First-principles data

Bi1 Ru1 Sc2(110) surface (space group P4/mmm), 4.6 Å slab by r2SCAN+SOC → surface energy 1.1 J/m2